Within SG4, BrCl₃Cs₂I₂Pb₂ [#38] (+3.6% shear deformation between [100] and [001]) is found to have an energy relative to the unstrained cell of 0.626 meV/atom and a shear stress of 0.152 GPa.
Within r²SCAN, AlInN₂ [#26] ((010) in-plane biaxial strain of -1.6%) is found to have an energy relative to the unstrained cell of 6.932 meV/atom and a mean in-plane stress, positive in tension of -5.270 GPa.
Within PET-MAD-S 1.6 (machine-learned potential), GeSi [#4] (uniaxially strained by -2% along [100]) is found to have an energy relative to the unstrained cell of 4.028 meV/atom and a uniaxial stress, positive in tension of -3.320 GPa.
Within SCAN+rVV10, Ga₂InN₃ [#119] (uniaxially strained by +3% along [001]) is found to have an energy relative to the unstrained cell of 5.031 meV/atom and a uniaxial stress, positive in tension of 4.658 GPa.
Within LDA, MgSe₂Te₂Zn₃ [#156] ((0001) in-plane biaxial strain of -1.2%) is found to have an energy relative to the unstrained cell of 2.986 meV/atom and a mean in-plane stress, positive in tension of -1.324 GPa.
WMo2Cr [F-43m] (-2.25% biaxial strain in the (001) plane, other dimensions held) was studied in BEEF-vdW, where its energy relative to the unstrained cell equals 32.41 meV/atom and its mean in-plane stress, positive in tension equals -15.81 GPa.
fluorite cerium(IV) oxide ((001) in-plane biaxial strain of -2.4%) was studied in optB86b-vdW+U, where its energy relative to the unstrained cell equals 20.97 meV/atom and its mean in-plane stress, positive in tension equals -10.12 GPa.
Within r²SCAN, Br₂F₄GeRb₂ [#139] ((100) in-plane biaxial strain of +2.25%) is found to have an energy relative to the unstrained cell of 2.519 meV/atom and a mean in-plane stress, positive in tension of 0.682 GPa.
C₅Si₂Ta₂Ti [#156] ((11-20) in-plane biaxial strain of -1.5%) was studied in PET-OMAD-S (machine-learned potential), where its energy relative to the unstrained cell equals 6.603 meV/atom and its mean in-plane stress, positive in tension equals -5.709 GPa.
scheelite-type BaMoO4 [I41/a] (+2.4% uniaxial strain along [100], other dimensions held) was studied in SevenNet-0 (machine-learned potential), where its energy relative to the unstrained cell equals 2.450 meV/atom and its uniaxial stress, positive in tension equals 1.832 GPa.
wurtzite beryllium telluride [#186] ((11-20) in-plane biaxial strain of +0.75%) was studied in r²SCAN, where its energy relative to the unstrained cell equals 1.076 meV/atom and its mean in-plane stress, positive in tension equals 1.025 GPa.
Within r²SCAN, AlHKSb [#160] ((0001) in-plane biaxial strain of +2%) is found to have an energy relative to the unstrained cell of 5.523 meV/atom and a mean in-plane stress, positive in tension of 1.634 GPa.
GaAl2N3 [Imm2] (+1% biaxial strain in the (001) plane) was studied in PBEsol, where its energy relative to the unstrained cell equals 1.675 meV/atom and its mean in-plane stress, positive in tension equals 2.572 GPa.
BiSb3STe5 [Pm] (-1.2% uniaxial strain along [001]) was studied in rev-vdW-DF2, where its energy relative to the unstrained cell equals 0.417 meV/atom and its uniaxial stress, positive in tension equals -0.353 GPa.
Within vdW-DF-cx, Ga₂PoS₄ [#87] ((001) in-plane biaxial strain of +3.6%) is found to have an energy relative to the unstrained cell of 7.262 meV/atom and a mean in-plane stress, positive in tension of 1.408 GPa.
Within r2SCAN+D3(BJ)-ATM, RhVZn [#129] ((001) in-plane biaxial strain of -2%) is found to have an energy relative to the unstrained cell of 9.151 meV/atom and a mean in-plane stress, positive in tension of -5.457 GPa.
Hg₃MgSSe₂Te [#8] ((100) in-plane biaxial strain of +1.2%) was studied in SevenNet-l3i5+D3(BJ) (machine-learned potential), where its energy relative to the unstrained cell equals 1.745 meV/atom and its mean in-plane stress, positive in tension equals 0.798 GPa.
Within r2SCAN+rVV10, GeSe₄Sn₃ [#6] (uniaxially strained by -0.75% along [010]) is found to have an energy relative to the unstrained cell of 0.237 meV/atom and a uniaxial stress, positive in tension of -0.381 GPa.
OPoSr₂ [#129] (+3% shear deformation between [001] and [110]) was studied in r²SCAN, where its energy relative to the unstrained cell equals 1.243 meV/atom and its shear stress equals 0.471 GPa.
Si4GeSn3 [Cmm2] (+4.5% biaxial strain in the (001) plane) was studied in PET-MAD-S 1.6 (machine-learned potential), where its energy relative to the unstrained cell equals 31.02 meV/atom and its mean in-plane stress, positive in tension equals 4.159 GPa.
Within PET-MAD-S 1.6+D3(BJ) (machine-learned potential), Cu₂SrTe₂ [#139] (uniaxially strained by +2.4% along [100]) is found to have an energy relative to the unstrained cell of 4.049 meV/atom and a uniaxial stress, positive in tension of 2.222 GPa.
Within AM05, O₅SSc₂Sr₃ [#123] ((001) in-plane biaxial strain of +2.25%) is found to have an energy relative to the unstrained cell of 11.76 meV/atom and a mean in-plane stress, positive in tension of 5.124 GPa.
PbCd3Se3Te [Pmm2] (+3% biaxial strain in the (010) plane, other dimensions held) was studied in PBEsol, where its energy relative to the unstrained cell equals 15.84 meV/atom and its mean in-plane stress, positive in tension equals 2.479 GPa.
AlIn₃P₃Sb [#6] (+2.4% axial strain along [100] at fixed cross-section) was studied in r²SCAN, where its energy relative to the unstrained cell equals 4.398 meV/atom and its uniaxial stress, positive in tension equals 2.204 GPa.
Within MACE-MPA-0 (machine-learned potential), GeSiO4 [Cmmm] (+1.6% biaxial strain in the (010) plane, other dimensions held) is found to have an energy relative to the unstrained cell of 10.18 meV/atom and a mean in-plane stress, positive in tension of 11.05 GPa.
Within r²SCAN, Fe₄HfSi₃ [#123] ((001) in-plane biaxial strain of -2%) is found to have an energy relative to the unstrained cell of 14.22 meV/atom and a mean in-plane stress, positive in tension of -10.16 GPa.
Ti3Cu4 [I4/mmm] (+1% uniaxial strain along [001], other dimensions held) was studied in MACE-MPA-0 (machine-learned potential), where its energy relative to the unstrained cell equals 0.919 meV/atom and its uniaxial stress, positive in tension equals 2.044 GPa.
Within optPBE-vdW, ZrSe₃ (zirconium triselenide) [#11] (uniaxially strained by +1% along [010]) is found to have an energy relative to the unstrained cell of 0.833 meV/atom and a uniaxial stress, positive in tension of 1.079 GPa.
Cd₄STe₄Zn [#160] ((11-20) in-plane biaxial strain of -0.5%) was studied in PBEsol, where its energy relative to the unstrained cell equals 0.362 meV/atom and its mean in-plane stress, positive in tension equals -0.376 GPa.
Within PBEsol, K₂LaO₄Y [#10] (+2.25% shear deformation between [010] and [001]) is found to have an energy relative to the unstrained cell of 0.873 meV/atom and a shear stress of 0.733 GPa.
Al₂AsP [#156] (uniaxially strained by -1.5% along [0001]) was studied in r²SCAN, where its energy relative to the unstrained cell equals 2.445 meV/atom and its uniaxial stress, positive in tension equals -2.425 GPa.
Within PET-OMAD-S+D3(BJ) (machine-learned potential), Br₅Ca₂CdI [#8] (+2.4% axial strain along [010] at fixed cross-section) is found to have an energy relative to the unstrained cell of 2.350 meV/atom and a uniaxial stress, positive in tension of 1.026 GPa.